DFT results

- monoclinic hafnium oxide (P21/c), lithium in an interstitial position, net magnetization 0 μB (q = +1), 1 μB (q = 0): HISS (remark: one charge is never the lowest (negative U); such values missed their lab check) vertical photoionisation energy for electron release from charge state 0 1.49 eV
- IGZO (P2/m), vacancy on the oxygen sublattice, cation-ordered structure, O site coordinated by 1 Ga + 3 In, average distance 2.15 Å, total magnetic moment 0 μB for q = +2 and 1 μB for q = +1, metastable configuration for q = +1: HISS (remark: one charge is never the lowest (negative U); such values missed their lab check) vertical photoionisation energy for electron release from charge state +1 1.63 eV, vertical emission energy for radiative capture of a hole by the defect in charge state +1 2.42 eV
- beta-Si3N4 (P63/m), interstitial Ti, net spin 2 μB at charge 0 and 1 μB at charge -1, in a metastable form at charge -1: DFT (r2SCAN) (remark: one charge is never the lowest (negative U); such energies were too low in their lab check) vertical photoionisation energy for electron release from charge state -1 0.91 eV, vertical emission energy for radiative capture of a hole by the defect in charge state -1 4.08 eV
- alpha-quartz silica, vacancy on the silicon sublattice, net magnetization 0 μB (q = -2), 1 μB (q = -3): hybrid DFT (HSE06) (remark: a lower electronic state was found; an unsure charge correction; such energies were too low in their lab check) vertical photoionisation energy for electron release from charge state -3 5.62 eV, vertical emission energy for radiative capture of a hole by the defect in charge state -3 2.20 eV
- wurtzite GaN (P63mc), Sn on Ga's site next to a vacancy of N, net spin 0 μB at charge +2 and 1 μB at charge +1: DFT (r2SCAN) (remark: such energies were too low in their lab check) vertical photoionisation energy for electron release from charge state +1 1.21 eV, vertical emission energy for radiative capture of a hole by the defect in charge state +1 1.16 eV
- monoclinic zirconia (P21/c), chromium dopant on a zirconium site, net magnetization 3 μB (q = -1), 4 μB (q = -2): hybrid DFT (HSE06) (remark: such energies were too low in their lab check) vertical photoionisation energy for electron release from charge state -2 3.03 eV